First-principles data

Crystal, Symmetry, Case, Method, Result
La2Cu2Al5Ga, Amm2, -, MACE-MPA-0 (machine-learned potential), transverse acoustic velocity v_T in polycrystalline form 3.152 km/s; Θ_D (elastic) 385.1 K
Mo2P3As, "Cm, #8", "(010) surface, film thickness 9.4 Å", r²SCAN, surface energy γ 2.32 J m-2